## LiGeNbO₅ in Pnma, free carriers (electrons)
HSE06 + SOC results
S (300 K, doping 1e+18 cm⁻³): -682 uV/K
S (300 K, doping 1e+19 cm⁻³): -484 uV/K
S (300 K, doping 1e+20 cm⁻³): -285 uV/K
S (300 K, doping 1e+21 cm⁻³): -92 uV/K

## CaV2O6 in C2/m, electrons
r2SCAN + SOC results
remark: The electrons are so heavy that they may hop rather than move in bands, which the calculation assumes
S (300 K, doping 1e+18 cm⁻³): -830 uV/K
S (300 K, doping 1e+19 cm⁻³): -632 uV/K
S (300 K, doping 1e+20 cm⁻³): -434 uV/K
S (300 K, doping 1e+21 cm⁻³): -240 uV/K

## Ag₃GeF₇ in Cm, free carriers (electrons)
HSE06 + SOC results
S (300 K, doping 1e+18 cm⁻³): -422 uV/K
S (300 K, doping 1e+19 cm⁻³): -230 uV/K
S (300 K, doping 1e+20 cm⁻³): -78 uV/K

## ordered AlSb₀.₅As₀.₅ in I-42d, valence-band holes
r2SCAN + SOC results
S (300 K, doping 1e+18 cm⁻³): 459 uV/K
S (300 K, doping 1e+19 cm⁻³): 272 uV/K
S (300 K, doping 1e+20 cm⁻³): 119 uV/K
S (300 K, doping 1e+21 cm⁻³): 42 uV/K

## Ag2HgSnTeS3 in Cm, electrons
r2SCAN + SOC results
remark: The undoped crystal's own electrons and holes change the coefficient by 10 μV/K or more up to 10¹⁸ per cm³ at 300 K, up to 10¹⁹ at 600 K and up to 10¹⁹ at 900 K, and the second set's often at heavier doping and lower temperature too. Those values hang on the gap, and on giving electrons and holes the same relaxation time. r2SCAN usually makes a gap too narrow. HSE06 gives these bands a gap of 0.66 eV
S (300 K, doping 1e+18 cm⁻³): -159 uV/K
S (300 K, doping 1e+19 cm⁻³): -65 uV/K
S (300 K, doping 1e+20 cm⁻³): -25 uV/K

## CuAlTeSe in Cc, electrons
r2SCAN + SOC results
S (300 K, doping 1e+18 cm⁻³): -249 uV/K
S (300 K, doping 1e+19 cm⁻³): -91 uV/K
S (300 K, doping 1e+20 cm⁻³): -53 uV/K

## Ba₂ZnB₆O₁₂ in P-1, free carriers (electrons)
HSE06 + SOC results
S (300 K, doping 1e+18 cm⁻³): -432 uV/K
S (300 K, doping 1e+19 cm⁻³): -240 uV/K
S (300 K, doping 1e+20 cm⁻³): -84 uV/K
S (300 K, doping 1e+21 cm⁻³): -14 uV/K

## HoAuSn in F-43m, electrons
r2SCAN + SOC results
remark: The undoped crystal's own electrons and holes change the coefficient by 10 μV/K or more up to 10²⁰ per cm³ at 300 K, up to 10²⁰ at 600 K and up to 10²⁰ at 900 K, and the second set's often at heavier doping and lower temperature too. Those values hang on the overlap, and on giving electrons and holes the same relaxation time. r2SCAN can close a real gap. In the DFT code and without spin-orbit coupling, HSE06 gives these bands a gap of 0.21 eV
S (300 K, doping 1e+18 cm⁻³): -40 uV/K
S (300 K, doping 1e+19 cm⁻³): -53 uV/K
S (300 K, doping 1e+20 cm⁻³): -105 uV/K
S (300 K, doping 1e+21 cm⁻³): -34 uV/K

## Ta₂NiSe₇ in C2/m, free carriers (electrons)
r2SCAN + SOC results
remark: The undoped crystal's own electrons and holes change the coefficient by 10 μV/K or more up to 10²⁰ per cm³ at 300 K, up to 10²⁰ at 600 K and up to 10²¹ at 900 K, and the second set's often at heavier doping and lower temperature too. Those values, of which some even have their sign reversed, hang on the overlap, and on giving electrons and holes the same relaxation time. r2SCAN can close a real gap. HSE06 gives these bands no gap
S (300 K, doping 1e+18 cm⁻³): -6 uV/K
S (300 K, doping 1e+19 cm⁻³): -6 uV/K
S (300 K, doping 1e+20 cm⁻³): -6 uV/K
S (300 K, doping 1e+21 cm⁻³): -30 uV/K

## Cu₂CdGeSe₂S₂ in Fmm2, free carriers (electrons)
HSE06 + SOC results
S (300 K, doping 1e+18 cm⁻³): -248 uV/K
S (300 K, doping 1e+19 cm⁻³): -93 uV/K
S (300 K, doping 1e+20 cm⁻³): -27 uV/K

## barium fluoroberyllate in Pnma, free carriers (electrons)
r2SCAN + SOC results
S (300 K, doping 1e+18 cm⁻³): -415 uV/K
S (300 K, doping 1e+19 cm⁻³): -223 uV/K
S (300 K, doping 1e+20 cm⁻³): -74 uV/K

## Ba(SCN)Cl in P2₁/m, free carriers (electrons)
r2SCAN + SOC results
S (300 K, doping 1e+18 cm⁻³): -608 uV/K
S (300 K, doping 1e+19 cm⁻³): -410 uV/K
S (300 K, doping 1e+20 cm⁻³): -223 uV/K
S (300 K, doping 1e+21 cm⁻³): -79 uV/K

## C₁₂H₂₁N₂NaS in P-1, free carriers (electrons)
HSE06 + SOC results
remark: The electrons are so heavy that they may hop rather than move in bands, which the calculation assumes
S (300 K, doping 1e+18 cm⁻³): -701 uV/K
S (300 K, doping 1e+19 cm⁻³): -503 uV/K
S (300 K, doping 1e+20 cm⁻³): -303 uV/K
S (300 K, doping 1e+21 cm⁻³): -90 uV/K

## AuAsSe in Pca2₁, free carriers (electrons)
r2SCAN + SOC results
remark: The undoped crystal's own electrons and holes change the coefficient by 10 μV/K or more up to 10¹⁸ per cm³ at 600 K and up to 10¹⁹ at 900 K, and the second set's often at heavier doping and lower temperature too. Those values hang on the gap, and on giving electrons and holes the same relaxation time. r2SCAN usually makes a gap too narrow. HSE06 gives these bands a gap of 0.71 eV
S (300 K, doping 1e+18 cm⁻³): -422 uV/K
S (300 K, doping 1e+19 cm⁻³): -230 uV/K
S (300 K, doping 1e+20 cm⁻³): -78 uV/K
S (300 K, doping 1e+21 cm⁻³): -29 uV/K

## Ga₃PTe₃ in Cm, free carriers (electrons)
r2SCAN + SOC results
remark: The undoped crystal's own electrons and holes change the coefficient by 10 μV/K or more up to 10¹⁸ per cm³ at 300 K, up to 10¹⁹ at 600 K and up to 10²⁰ at 900 K, and the second set's often at heavier doping and lower temperature too. Those values hang on the gap, and on giving electrons and holes the same relaxation time. r2SCAN usually makes a gap too narrow. HSE06 gives these bands a gap of 0.38 eV
S (300 K, doping 1e+18 cm⁻³): -100 uV/K
S (300 K, doping 1e+19 cm⁻³): -158 uV/K
S (300 K, doping 1e+20 cm⁻³): -80 uV/K
S (300 K, doping 1e+21 cm⁻³): -26 uV/K

## Tl₆TeO₁₂ in R-3, free carriers (electrons)
HSE06 + SOC results
S (300 K, doping 1e+18 cm⁻³): -248 uV/K
S (300 K, doping 1e+19 cm⁻³): -89 uV/K
S (300 K, doping 1e+20 cm⁻³): -23 uV/K